1. BiZrSc [P4/nmm]: DFT (r2SCAN) formation enthalpy -0.58 eV atom⁻¹